hcp Tc in P63/mmc by r2SCAN → mean Bader basin volume (Tc) 14.2 Å³
InBaF5 in No. 71 by r2SCAN → mean Bader basin volume (Ba) 26.3 Å³, mean Bader basin volume (In) 11.3 Å³, mean Bader basin volume (F) 17.8 Å³
MgAc6Ge2S14 in No. 143 by r2SCAN+rVV10 → mean Bader basin volume (Mg) 5.9 Å³, mean Bader basin volume (Ac) 24.0 Å³, mean Bader basin volume (Ge) 12.2 Å³, mean Bader basin volume (S) 29.3 Å³
ScCuCsS3 in No. 63 by r2SCAN → mean Bader basin volume (Cs) 35.6 Å³, mean Bader basin volume (Cu) 12.6 Å³, mean Bader basin volume (Sc) 10.1 Å³, mean Bader basin volume (S) 29.4 Å³
MoW3Se8 in No. 187 by r2SCAN+rVV10 → mean Bader basin volume (W) 14.2 Å³, mean Bader basin volume (Mo) 13.8 Å³, mean Bader basin volume (Se) 23.9 Å³
PtPdSr5 in No. 11 by r2SCAN → mean Bader basin volume (Sr) 32.3 Å³, mean Bader basin volume (Pd) 52.7 Å³, mean Bader basin volume (Pt) 53.2 Å³
Ru2VTi3 in No. 123 by r2SCAN → mean Bader basin volume (Ti) 10.2 Å³, mean Bader basin volume (V) 17.2 Å³, mean Bader basin volume (Ru) 20.7 Å³
CsAg2IrCl8 in P-1 by r2SCAN+rVV10 → mean Bader basin volume (Cs) 37.3 Å³, mean Bader basin volume (Ag) 18.9 Å³, mean Bader basin volume (Ir) 14.0 Å³, mean Bader basin volume (Cl) 28.1 Å³
Rb4B9Se9 in No. 2 by r2SCAN → mean Bader basin volume (Rb) 30.9 Å³, mean Bader basin volume (B) 7.4 Å³, mean Bader basin volume (Se) 39.1 Å³
Ru3CrV2 in No. 65 by r2SCAN → mean Bader basin volume (V) 9.2 Å³, mean Bader basin volume (Cr) 10.1 Å³, mean Bader basin volume (Ru) 17.4 Å³
LaCo3Si2 in P6/mmm by r2SCAN → mean Bader basin volume (La) 19.2 Å³, mean Bader basin volume (Co) 13.6 Å³, mean Bader basin volume (Si) 12.8 Å³
CeIrIn5 in P4/mmm by r2SCAN → mean Bader basin volume (Ce) 21.9 Å³, mean Bader basin volume (Ir) 25.0 Å³, mean Bader basin volume (In) 23.7 Å³
Zn2V4O9 in P-1 by r2SCAN+U → mean Bader basin volume (Zn) 8.7 Å³, mean Bader basin volume (V) 7.4 Å³, mean Bader basin volume (O) 11.5 Å³
La3O4Te in No. 123 by r2SCAN → mean Bader basin volume (La) 20.4 Å³, mean Bader basin volume (O) 14.7 Å³, mean Bader basin volume (Te) 49.2 Å³
P2Se in No. 6 by r2SCAN+rVV10 → mean Bader basin volume (P) 21.5 Å³, mean Bader basin volume (Se) 29.9 Å³
Ir5Mo4V in No. 123 by r2SCAN → mean Bader basin volume (V) 9.2 Å³, mean Bader basin volume (Mo) 12.6 Å³, mean Bader basin volume (Ir) 17.1 Å³
Zn2Mg4Y in No. 65 by r2SCAN → mean Bader basin volume (Y) 18.5 Å³, mean Bader basin volume (Mg) 13.2 Å³, mean Bader basin volume (Zn) 36.4 Å³
Fe3TeO8 in No. 3 by r2SCAN+U → mean Bader basin volume (Fe) 7.4 Å³, mean Bader basin volume (Te) 8.4 Å³, mean Bader basin volume (O) 11.8 Å³
PdNiBaO4 in No. 74 by r2SCAN+U → mean Bader basin volume (Ba) 24.6 Å³, mean Bader basin volume (Ni) 10.7 Å³, mean Bader basin volume (Pd) 12.0 Å³, mean Bader basin volume (O) 12.4 Å³
rock-salt LaSb in No. 225 by r2SCAN+rVV10 → mean Bader basin volume (La) 24.5 Å³, mean Bader basin volume (Sb) 45.2 Å³
CsLi2N3H6 in No. 63 by r2SCAN+rVV10 → mean Bader basin volume (Cs) 34.8 Å³, mean Bader basin volume (Li) 3.2 Å³, mean Bader basin volume (N) 19.5 Å³, mean Bader basin volume (H) 4.6 Å³
AuPd in No. 221 by r2SCAN → mean Bader basin volume (Pd) 15.0 Å³, mean Bader basin volume (Au) 17.5 Å³
Au3Sc2 in No. 139 by r2SCAN → mean Bader basin volume (Sc) 10.6 Å³, mean Bader basin volume (Au) 24.2 Å³
ScAgGeS3 in No. 62 by r2SCAN → mean Bader basin volume (Ag) 20.9 Å³, mean Bader basin volume (Sc) 10.6 Å³, mean Bader basin volume (Ge) 18.3 Å³, mean Bader basin volume (S) 25.2 Å³